At the HSE06 level, the Na–vacancy complex (Na_Cd–Vac_Cd) in zinc-blende cadmium telluride (F-43m) (minimum-energy configuration at every charge state) (remark: the pair may not be bound; an unsure charge correction; not checked against measurements) shows a relaxation volume in charge state -3 with the Fermi level at the valence band maximum of -18.1 Å^3 and a ΔV_rel (q = -3, E_F = E_C) of -59.4 Å^3.
According to finite-field PBEsol, those unreacted O-H bonds that were held in place (15 per cell) around the step O-H* + Hf(MeCp)2Me(OMe) → O-Hf(MeCp)2(OMe)* + CH4 on (0001)-oriented α-Al2O3 with a hydroxylated surface (15.3 bridging OH sites/nm²) (1.4 nm² surface cell) (remark: not checked against measurements; the product may have lower forms; each bond is taken as a local mode) has a summed IR stretch intensity (after the step, E ⊥ surface) of 73 km/mol.
According to r²SCAN+rVV10, a surface N atom (bonded to 4 Si; 1.9 Å below the adsorbate-free surface's top heavy atom; one of 3 alike) beside intact adsorbed EtOH on bare β-Si3N4(10-10) (coverage 0.76 per nm²) (remark: a bond of the surface opens) has a min. N-Si bond distance of 1.84 Å and a longest N–Si bond length of 2.09 Å.
According to HSE06-D3(BJ)//r²SCAN+rVV10, the etch step (*O)3SiF + HF(g) + NH3(g) → (*O)2SiF2 + *OH + NH3(g) (HF breaking the Si-O back bond, with NH3 as the proton's relay) on α-cristobalite SiO2(101) surface with a coverage of 4.9 F/nm² (cell area 1.63 nm²) (remark: r2SCAN+rVV10 missed its lab check on barriers; a higher saddle may lie on the way; the saddle covers only a later part of the step; the saddle covers only part of the step) has a reverse barrier from the adsorbed products of 0.49 eV.
At the HSE06 on r²SCAN geometries level, an O atom (bonded to 2 In and 1 Ga; 2.44 Å from the defect) (the higher in coupling of 2 such) at interstitial H (charge -1; as H on metal; nearest metals In at 2.0 Å, In at 2.1 Å, In at 2.1 Å, In at 2.4 Å and In at 4.0 Å) in amorphous indium gallium oxide with an atomic In:Ga ratio of 3:1 (remark: such values missed their lab check; a learned potential made the glass; usually not the lowest form at this charge) shows a C_Q (e²qQ/h) of ¹⁷O of 5.31 MHz.
At the rev-vdW-DF2 level, H loss from cyclo[CCHCHCHCH]* to the surface, giving cyclo[CCCHCHCH]* + H*, on Si/Ti-terminated Ti5Si3(0001) (remark: not checked against measurements; the program warned about an electronic state) shows a ΔE_r (each adsorbed species calculated separately) of -1.62 eV.
At the r2SCAN level, vacancy-mediated migration of Ru in trinickel silicide (Pm-3m) (on the Ni sublattice, in a pair with one Ni vacancy) (remark: this method missed its lab check; an upper bound) shows a diffusion activation energy at constant vacancy concentration of 1.10 eV.
According to rev-vdW-DF2, solid In2(C2H6NO)2(Et)4 (C2H6NO has SMILES NCC[O-]) (molecular crystal, space group P21/c, 2 formula units per primitive cell, hypothetical packing copied from the Al analogue) has a dens. of 1.694 g/cc, a length of the crystallographic unique axis of 10.194 Å and a lowest optic mode frequency at the Brillouin-zone centre of 7 1/cm.
At the ωB97X-D3(BJ) level, an intermediate formed when PH3 oxidatively adds to Pt(CH3)2 in the gas phase to afford PtH(CH3)2(PH2) (singlet state, old and new bonds both present) shows a d(P–H) for the bond broken by the reaction of 1.51 Å, a P-H MBO (bond broken on reaction) of 0.72, a platinum–phosphorus distance for the bond that the reaction forms of 2.27 Å, a Mayer bond order (MBO) of the Pt–P bond created during the reaction of 0.84, a platinum–hydrogen distance for the bond that the reaction forms of 1.91 Å and a Mayer bond order (MBO) of the Pt–H bond created during the reaction of 0.22.
At the r2SCAN level, a Ga atom (bonded to 4 O; to 5 O without the defect; 3.28 Å from the defect) at an O vacancy holding two H (charge +2; as one H on metal and a hydroxyl; the missing O was bonded to 3 Ga; nearest metals Ga at 1.8 Å, Ga at 1.8 Å, Ga at 2.3 Å, Ga at 2.9 Å and Ga at 3.3 Å) in Ga2O3 in the amorphous phase (remark: such values missed their lab check; a learned potential made the glass) shows a ⁷¹Ga quadrupole coupling constant (C_Q) of -21.1 MHz and an asymmetry η_Q of the quadrupole coupling tensor of 0.15.
According to PBEsol, the band of the rock of CH3 bonded to C (mixed with the skeletal bend at N bonded to two C and Hf; skeletal bend at Hf bonded to Ge and three N; the 3rd highest in wavenumber of 3 such; 2 modes per cell) at the reacting site after the step Ge-H* + Hf(NEtMe)4 → Ge-Hf(NEtMe)3* + HNEtMe on Ge(100)-(2×1)-H phase with all dimers doubly occupied as H–Ge–Ge–H (1.3 nm² surface cell) (remark: not checked against measurements; the product may have lower forms; rough, from few k-points) has an in-plane infrared intensity I_x + I_y per cell of 41 km/mol.
At the r²SCAN+rVV10 level, the reaction Si-N + HCl → Si-Cl + H-N of one molecule with one Si-N bond in Si2N2O glass (at one 1.72 Å bond picked for a low transition state, with the attacked Si bonded to 1 O and 3 N, and the leaving N to 3 Si at angles of 87° and 122° to the bond, with the molecule beside it, before it reacts) (remark: a learned potential made the glass) shows a leaving-group distance d(Si–N_lg) at the attacked Si of 1.73 Å, a Si–Cl distance (attacked atom to the molecule's Cl) of 3.30 Å, an interatomic distance between the reacting molecule's Cl and the migrating H of 1.31 Å and a N(leaving)–H(transferred) distance of 1.91 Å.